Computed values

When a Cl atom (in Cl3HOTa; bonded to Ta) of the adsorbed product of the step O-TaCl4* + H2O → O-TaCl3(OH)* + HCl (earlier: TaCl5 binds at O-H and loses Cl as HCl) on OH-terminated amorphous InGaZnO4 (6.9 OH nm⁻²) (coverage 0.86 per nm²) is calculated with PBEsol ΔSCF on r2SCAN+rVV10 geometries (remark: not checked against measurements; one small patch, and a learned potential made the glass; the surface is metastable, as it has a lower form; the product may have lower forms), the shift in chlorine 2p3/2 binding energy from the average for nonequivalent chlorine atoms bonded to tantalum in TaCl5 vapor is -1.99 eV.
When a Cl atom (in ClHSi; bonded to Si) of the adsorbed product of the step O-H* + O-SiHCl2* → (O)2SiHCl* + HCl (earlier: SiHCl3 binds at O-H and loses Cl as HCl) on hydroxyl-terminated α-Al2O3(0001) at a bridging OH coverage of 15.3 nm⁻² (coverage 0.73 per nm²) is calculated with PBEsol ΔSCF on r2SCAN+rVV10 geometries (remark: not checked against measurements; the product may have lower forms), the chemical shift ΔEb of the chlorine 2p3/2 binding energy relative to chlorine bonded to silicon in SiHCl3 vapour is -3.08 eV.
We ran HSE06 ΔSCF on r2SCAN+rVV10 geometries on a Cl atom (bonded to Hf; one of 4 alike) of intact adsorbed HfCl4 on α-quartz SiO2(0001) with a geminal silanol density of 9.7 nm⁻² (coverage 0.70 per nm²) (remark: not checked against measurements) and found that its chemical shift ΔEb of the chlorine 2p3/2 binding energy relative to chlorine bonded to hafnium in HfCl4 vapour is -1.95 eV.
When a Cl atom (in ClH2Si; bonded to Si, and to Ni of the surface) of reacted SiH2Cl2 (split into ClH2Si (on Ni and Si) and Cl (on Si)) on bare NiSi(010), in the setting Pnma, whose b is the shortest axis (coverage 0.89 per nm²) is calculated with RPBE ΔSCF on r2SCAN+rVV10 geometries (remark: not checked against measurements; the thin slab distorts; the surface is metastable, as it has a lower form; other products may be lower), the BE(Cl 2p3/2) + Φ(adsorbate-free surface) − BE(Cl 2p3/2, Cl bonded to Si in SiH2Cl2 gas) is -2.39 eV.
We ran RPBE ΔSCF on r2SCAN+rVV10 geometries on a Cl atom (in Cl3MoO; bonded to Mo, and to 2 Co of the surface) of the adsorbed product of the step MoOCl4 → MoOCl3* + Cl* on pristine Co(0001) (coverage 1.19 per nm²) (remark: not checked against measurements; the product may have lower forms) and found that its BE(Cl 2p3/2) + Φ(adsorbate-free surface) − BE(Cl 2p3/2, Cl bonded to Mo in MoOCl4 gas) is -2.29 eV.
We ran HSE06 ΔSCF on r2SCAN+rVV10 geometries on a Cl atom (in Cl5Si2; bonded to Si; one of 5 alike) of the adsorbed product of the step Si-H* + Si2Cl6 → Si-Si(SiCl3)Cl2* + HCl (SiCl3 = trichlorosilyl) on Si(100)-(2×1), with one H on each dimer atom (coverage 0.85 per nm²) (remark: not checked against measurements; the product may have lower forms) and found that its chemical shift ΔEb of the chlorine 2p3/2 binding energy relative to chlorine bonded to silicon in Si2Cl6 vapour is -1.56 eV.
We ran RPBE ΔSCF on r2SCAN+rVV10 geometries on a Cl atom (bonded to 3 Ru of the surface) of adsorbed atomic Cl on bare Ru(0001) (coverage 0.99 per nm²) (remark: not checked against measurements) and found that its BE(Cl 2p3/2) + Φ(adsorbate-free surface) − BE(Cl 2p3/2, Cl bonded to H in HCl gas) is -3.59 eV.
When a Cl atom (bonded to Ta) of intact adsorbed TaCl5 on NH2/NH-terminated β-Si3N4(0001) with 6.0 NH2 nm⁻² and 6.0 NH nm⁻² (coverage 0.67 per nm²) is calculated with HSE06 ΔSCF on r2SCAN+rVV10 geometries (remark: not checked against measurements; a bond of the surface opens), the Cl 2p3/2 CLS (ref. Cl bonded to Ta in TaCl5 gas, heavy-neighbour distance 2.27 Å) is -4.82 eV.
We ran HSE06 ΔSCF on r2SCAN+rVV10 geometries on a Cl atom (bonded to 2 Zr of the surface) of reacted SiMe3Cl (split into C3H9Si (on O) and Cl (on Zr)) on bare monoclinic ZrO2(-111) (coverage 0.75 per nm²) (remark: not checked against measurements; other products may be lower) and found that its ΔEB(Cl 2p3/2) vs. Si-bound Cl in SiMe3Cl(g) is -2.15 eV.
We ran PBEsol ΔSCF on r2SCAN+rVV10 geometries on a Cl atom (bonded to Hf, and to Ir of the surface; one of 2 alike) of intact adsorbed HfCl4 on p(2×2)-O/Ir(111) (0.25 ML, fcc hollow) (coverage 0.98 per nm²) (remark: not checked against measurements) and found that its BE(Cl 2p3/2) + Φ(adsorbate-free surface) − BE(Cl 2p3/2, Cl bonded to Hf in HfCl4 gas) is -2.02 eV.
We ran RPBE ΔSCF on r2SCAN+rVV10 geometries on a Cl atom (bonded to 4 Cu of the surface) of reacted MoO2Cl2 (split into ClMoO2 (on Cu) and Cl (on Cu)) on pristine Cu(100) (coverage 0.99 per nm²) (remark: not checked against measurements; other products may be lower) and found that its BE(Cl 2p3/2) + Φ(adsorbate-free surface) − BE(Cl 2p3/2, Cl bonded to Mo in MoO2Cl2 gas) is -3.29 eV.
We ran r2SCAN ΔSCF on r2SCAN+rVV10 geometries on a Cl atom (in Cl3W; bonded to W, and to Ru of the surface) of reacted WCl5 (split into Cl3W (on Al and Ru) and 2 × Cl (on Al and Ru)) on clean RuAl(110) slab (coverage 1.00 per nm²) (remark: not checked against measurements; other products may be lower) and found that its BE(Cl 2p3/2) + Φ(adsorbate-free surface) − BE(Cl 2p3/2, Cl bonded to H in HCl gas) is -3.97 eV, its Cl 2p3/2 initial-state shift vs. H-bound Cl in HCl(g), adsorbate-free surface work function added is 0.39 eV and its final-state contribution to the Cl 2p3/2 core-level shift relative to Cl bonded to H in gas-phase HCl, with the work function of the adsorbate-free surface added is -4.36 eV.
When a Cl atom (bonded to 3 Mo of the surface) of reacted SiMe3Cl (split into C3H9Si (on Mo) and Cl (on Mo)) on bare Mo(110) (coverage 0.89 per nm²) is calculated with PBEsol ΔSCF on r2SCAN+rVV10 geometries (remark: not checked against measurements; other products may be lower), the core-level Cl 2p3/2 binding-energy shift (relative to Cl bonded to Si in gaseous SiMe3Cl, after adding the adsorbate-free surface's work function) is -1.09 eV.
We ran r2SCAN ΔSCF on r2SCAN+rVV10 geometries on a Cl atom (bonded to Hf; accepting an H bond from O; one of 3 alike) of intact adsorbed HfCl4 on OH-terminated amorphous HfO2 (6.7 OH nm⁻²) (coverage 0.84 per nm²) (remark: not checked against measurements; one small patch, and a learned potential made the glass) and found that its chemical shift ΔEb of the chlorine 2p3/2 binding energy relative to chlorine bonded to hafnium in HfCl4 vapour is -3.06 eV, its initial-state component of the Cl 2p3/2 binding energy shift with respect to Cl bound to Hf in gaseous HfCl4 is -2.02 eV and its screening term in ΔEB(Cl 2p3/2) relative to Hf-bound Cl in HfCl4(g) is -1.04 eV.
When a Cl atom (bonded to Hf, and to Rh of the surface; one of 3 alike) of intact adsorbed HfCl4 on bare Rh(111) (coverage 1.01 per nm²) is calculated with RPBE ΔSCF on r2SCAN+rVV10 geometries (remark: not checked against measurements), the BE(Cl 2p3/2) + Φ(adsorbate-free surface) − BE(Cl 2p3/2, Cl bonded to Hf in HfCl4 gas) is -2.65 eV.
When a Cl atom (bonded to Si and Co of the surface; one of 2 alike) of reacted Cl2 (split into 2 × Cl (on Co and Si)) on clean CoSi2(111) surface with Si–Co–Si trilayer termination (coverage 0.91 per nm²) is calculated with RPBE ΔSCF on r2SCAN+rVV10 geometries (remark: not checked against measurements; other products may be lower), the Cl 2p3/2 XPS BE shift (ref. Cl bonded to Cl in Cl2 gas, adsorbate-free surface WF added) is -4.02 eV.
When a Cl atom (bonded to Si, and to W of the surface) of intact adsorbed SiMe3Cl on bare W(110) (coverage 0.88 per nm²) is calculated with r2SCAN ΔSCF on r2SCAN+rVV10 geometries (remark: not checked against measurements; at best metastable, as a reacted form is lower), the core-level Cl 2p3/2 binding-energy shift (relative to Cl bonded to Si in gaseous SiMe3Cl, after adding the adsorbate-free surface's work function) is -0.46 eV, the initial-state part of the Cl 2p3/2 shift (relative to Cl bonded to Si in gaseous SiMe3Cl, after adding the adsorbate-free surface's work function) is 2.13 eV and the final-state (screening) part of the Cl 2p3/2 shift (relative to Cl bonded to Si in gaseous SiMe3Cl, after adding the adsorbate-free surface's work function) is -2.59 eV.